crystal & symmetry & system & functional & remark & result \\
\hline
Zn3InGaO6 & R3m & at 300 K & DFT (r2SCAN) & - & grain-interior phonon thermal conductivity parallel to a at 100 nm grain size 14 W m-1 K-1; b-axis κ$_{ph}$ within one 100 nm crystallite 14 W m-1 K-1; c-axis lattice thermal conductivity of a single 100 nm grain 4.7 W m-1 K-1 \\
tetragonal NaMnAs & P4/nmm & at 300 K & DFT (r2SCAN) & - & phonon frequency at which cumulative κ$_{lat}$ reaches 50% of the total 65 cm-1; phonon frequency at which cumulative κ$_{lat}$ reaches 90% of the total 154 cm-1 \\
Cu2NiO2 & C2/c & - & r²SCAN+U and PBEsol+U & - & highest longitudinal-optic (LO) polar mode frequency 676 cm-1 \\
hexagonal Mg$_2$Ti$_3$O$_8$ & P6$_3$mc & - & DFT (r2SCAN) & - & formation enthalpy -3.21 eV per atom \\
melilite-type Ba$_2$MgGe$_2$O$_7$ & - & - & DFT (r2SCAN) & - & electron Fröhlich coupling constant 2.47; polaronic binding energy of a conduction electron 123 meV; polaron mass for electrons 0.68 m_0; average longitudinal optical (LO) phonon energy 48 meV \\
defect chalcopyrite mercury gallium telluride & I$\bar{4}$ & - & r²SCAN + spin-orbit coupling & The undoped crystal's own electrons and holes change the coefficient by 10 μV/K or more up to 10¹⁸ per cm³ at 900 K, and the second set's often at heavier doping and lower temperature too. Those values hang on the gap, and on giving electrons and holes the same relaxation time. r2SCAN usually makes a gap too narrow. HSE06 gives these bands a gap of 1.25 eV & undoped conductivity σ along lattice vector a divided by scattering time τ at 600 K 0.00063 ×10¹⁸ per Ω m s; undoped conductivity σ along lattice vector a divided by scattering time τ at 900 K 0.025 ×10¹⁸ per Ω m s; c-axis electrical conductivity per relaxation time σ/τ of the undoped material at 600 K 0.00049 ×10¹⁸ per Ω m s; c-axis electrical conductivity per relaxation time σ/τ of the undoped material at 900 K 0.020 ×10¹⁸ per Ω m s \\
orthorhombic Ag$_2$HgSI$_2$ & Cmc2$_1$ & - & r²SCAN + spin-orbit coupling & - & intrinsic conductivity normalised by the relaxation time τ at 900 K 0.00022 ×10¹⁸ per Ω m s \\
cubic Bi$_{12}$NbO$_{20}$ & I23 & - & DFT (r2SCAN) & - & density of states at the Fermi energy including spin-orbit interaction 0.18 per eV per atom \\
orthorhombic FrZnI$_3$ & Cmc2$_1$ & at 300 K & r²SCAN+rVV10 & - & median speed of heat-carrying phonons along the lowest-κ direction 0.67 km/s; median lifetime of heat-carrying phonons along the direction of lowest thermal conductivity 6.0 ps \\
cubic TiMnRhSi & F$\bar{4}$3m & at 600 K & DFT (r2SCAN) & - & force from third-order IFCs as % of that from second-order IFCs at classical thermal displacements 14; percent of heat-carrying phonon scattering due to four-phonon processes 11; 100 × κ$_C$/(κ$_P$ + κ$_C$) 1 \\
orthorhombic CaCuMg$_{14}$O$_{16}$ & Pmmm & at 300 K & DFT (r2SCAN) & - & median free path of the heat carriers 190 nm; median group speed of heat-conducting phonon modes 5.7 km/s; median lifetime of the phonons responsible for heat conduction 35 ps \\
scheelite-type calcium molybdenum oxide & I4$_1$/a & at 300 K & DFT (r2SCAN) & - & median free path of the heat carriers 12 nm; median group speed of heat-conducting phonon modes 2.8 km/s; median lifetime of the phonons responsible for heat conduction 4.1 ps \\
tetragonal AgCd$_2$AlSe$_4$ & I$\bar{4}$2m & - & r²SCAN + spin-orbit coupling & - & undoped thermopower S at 900 K with relaxation time inversely proportional to the DOS -669 μV/K \\
tetragonal CsTiF$_4$ & P4/nmm & - & r²SCAN+U & - & centroid of the Cs-projected phonon DOS 61 cm-1; centroid of the Ti-projected phonon DOS 315 cm-1; centroid of the F-projected phonon DOS 260 cm-1 \\
rhombohedral cesium beryllium borate fluoride (CsBe$_2$(BO$_3$)F$_2$) & R32 & holes & HSE06 + spin-orbit coupling & - & 300 K Seebeck coefficient when doped to 1e+18 carriers per cubic centimeter 711 μV/K; 300 K Seebeck coefficient when doped to 1e+19 carriers per cubic centimeter 513 μV/K; 300 K Seebeck coefficient when doped to 1e+20 carriers per cubic centimeter 316 μV/K; 300 K Seebeck coefficient when doped to 1e+21 carriers per cubic centimeter 126 μV/K \\
nalipoite (NaLi$_2$PO$_4$) & - & - & DFT (r2SCAN) & - & highest longitudinal-optic (LO) polar mode frequency 1135 cm-1 \\
Al4CO4 & Cmc21 & holes & PBEsol on HSE06 bands & At their thermal speed the carriers would travel less than 0.5 nm between collisions, so transport in bands, which the calculation assumes, doesn't hold & transport effective mass along the a axis at room temperature 5.6 m_0; b-axis conductivity mass at room temperature 20 m_0; m*$_{cond}$ (∥ c, 300 K) 14 m_0 \\
Ba₂Cu₂USe₅ & C2/m & - & r²SCAN+rVV10 & without LO-TO splitting & top zone-centre optical mode 220 cm-1 \\
YMoO3 & Pnma & - & r²SCAN+U and HSE06 & - & static dielectric constant 18.8 \\
kotoite-type cadmium orthoborate & - & at 300 K & DFT (r2SCAN) & - & median free path of the heat carriers 40 nm; median group speed of heat-conducting phonon modes 2.4 km/s; median lifetime of the phonons responsible for heat conduction 12 ps \\
monoclinic CuMnGaSe$_3$ & Cm & at 300 K & DFT (r2SCAN) & - & upper cut-off frequency enclosing 50% of the integrated spectral thermal conductivity κ(ω) for 100 nm grains 46 cm-1; upper cut-off frequency enclosing 90% of the integrated spectral thermal conductivity κ(ω) for 100 nm grains 105 cm-1 \\
rhombohedral ScAl$_2$CON & R$\bar{3}$m & at 300 K & DFT (r2SCAN) & - & force from third-order IFCs as % of that from second-order IFCs at classical thermal displacements 13; percent of heat-carrying phonon scattering due to four-phonon processes 4; 100 × κ$_C$/(κ$_P$ + κ$_C$) 1 \\
rhombohedral Rb$_2$LiGaF$_6$ & R$\bar{3}$m & - & DFT (r2SCAN) & - & root-mean-square displacement of Rb along one axis at 298 K 0.113 angstrom; root-mean-square displacement of Li along one axis at 298 K 0.140 angstrom; root-mean-square displacement of Ga along one axis at 298 K 0.087 angstrom; root-mean-square displacement of F along one axis at 298 K 0.120 angstrom \\
monoclinic Ag$_2$HgSiTe$_2$Se$_2$ & C2 & - & r²SCAN + spin-orbit coupling & The undoped crystal's own electrons and holes change the coefficient by 10 μV/K or more up to 10¹⁸ per cm³ at 600 K and up to 10¹⁹ at 900 K, and the second set's often at heavier doping and lower temperature too. Those values, of which some even have their sign reversed, hang on the gap, and on giving electrons and holes the same relaxation time. r2SCAN usually makes a gap too narrow. HSE06 gives these bands a gap of 0.88 eV & intrinsic conductivity normalised by the relaxation time τ at room temperature 7.7e-05 ×10¹⁸ per Ω m s; intrinsic conductivity normalised by the relaxation time τ at 600 K 0.030 ×10¹⁸ per Ω m s; intrinsic conductivity normalised by the relaxation time τ at 900 K 0.32 ×10¹⁸ per Ω m s \\
orthorhombic Ga$_4$BiAs$_3$ & Amm2 & holes & r²SCAN + spin-orbit coupling & The undoped crystal's own electrons and holes change the coefficient by 10 μV/K or more up to 10¹⁹ per cm³ at 300 K, up to 10²⁰ at 600 K and up to 10²⁰ at 900 K, and the second set's often at heavier doping and lower temperature too. Those values, of which some even have their sign reversed, hang on the overlap, and on giving electrons and holes the same relaxation time. r2SCAN can close a real gap. HSE06 gives these bands a gap of 0.04 eV & 900 K Seebeck coefficient when doped to 1e+18 carriers per cubic centimeter -44 μV/K; 900 K Seebeck coefficient when doped to 1e+19 carriers per cubic centimeter -28 μV/K; 900 K Seebeck coefficient when doped to 1e+20 carriers per cubic centimeter 81 μV/K; 900 K Seebeck coefficient when doped to 1e+21 carriers per cubic centimeter 50 μV/K \\
PdSe2Br6 & P-1 & - & r²SCAN+rVV10 & - & average self-force constant of Pd 180 N/m; average self-force constant of Se 167 N/m; average self-force constant of Br 70 N/m \\
orthorhombic lanthanum(III) fluoride (LaF$_3$) & Pmmn & electrons & r²SCAN + spin-orbit coupling & The electrons are so heavy that they may hop rather than move in bands, which the calculation assumes & 600 K Seebeck coefficient when doped to 1e+18 carriers per cubic centimeter -827 μV/K; 600 K Seebeck coefficient when doped to 1e+19 carriers per cubic centimeter -629 μV/K; 600 K Seebeck coefficient when doped to 1e+20 carriers per cubic centimeter -431 μV/K; 600 K Seebeck coefficient when doped to 1e+21 carriers per cubic centimeter -237 μV/K \\
orthorhombic Ba$_2$MgBi$_2$ & Cmc2$_1$ & - & DFT (r2SCAN) & - & Kurtz–Perry effective second-harmonic generation coefficient d$_{KP}$ 12.5 pm/V; largest second-harmonic generation d coefficient for all-parallel polarisations 16.2 pm/V; Miller's ratio 0.017 pm/V \\
orthorhombic SrYCuSe$_3$ & Cmcm & - & DFT (r2SCAN) & - & static dielectric constant 15.2 \\
hexagonal BaGaAsO & P6$_3$mc & electrons & HSE06 + spin-orbit coupling & - & 900 K Seebeck coefficient when doped to 1e+18 carriers per cubic centimeter -496 μV/K; 900 K Seebeck coefficient when doped to 1e+19 carriers per cubic centimeter -298 μV/K; 900 K Seebeck coefficient when doped to 1e+20 carriers per cubic centimeter -111 μV/K \\
Ba2AgWO6 & C2/m & - & r²SCAN and HSE06 & - & static dielectric constant 30.6 \\
delafossite CuCoO$_2$ & R$\bar{3}$m & - & r²SCAN+U & - & high-frequency edge of the phonon DOS 766 cm-1; ω$_{LO}$,max at Γ 766 cm-1; ⟨ω$_{ph}$⟩ 416 cm-1; equivalent Debye temperature for the first phonon frequency moment 797 K; largest phonon band gap 42 cm-1; vibrational zero-point energy 77.3 meV/atom \\